crystal	system	method	remark	smallest bonded Co–Co distance [Å]	longest Co-Co bond distance [Å]	shortest Co(surface)–C(adsorbate) bond length [Å]	Co-C bond length to adsorbate (max) [Å]
uncovered (0001) face of cobalt	surface Co atom (bonded to 9 Co, and to 2 C of the adsorbate; 0.3 Å above the adsorbate-free surface's top heavy atom) beside the adsorbed product of the step W(CO)5* → W(CO)4* + CO* (earlier: W(CO)6 dissociates at its bond to CO), areal coverage of 1.19 per square nanometer	r2SCAN+rVV10	the product may have lower forms	2.45	2.60	1.80	1.85